{"formula": "S", "sg": "P3₂21", "case": "substitutional As (AsS), sublattice concentration 1/27", "xc": "PBE", "substitution energy [eV]": 0.46}